DFT results

Q: What does PBEsol on r²SCAN geometries give for Mnᵢ diffusion in Mo₂C in Pbcn, no. 60 (axes a < c < b)?
A: The magnetic moment of Mn (at the transition state) is 0 μB.

Q: What does r²SCAN give for the point defect Mnᵢ in AlTa₂C in P6₃/mmc, no. 194?
A: The magnetic moment of Mn is 2.55 μB, the relaxation volume is 10.7 Å³, the shortest Mn-Al distance is 2.28 Å and the shortest Mn-Ta distance is 2.62 Å.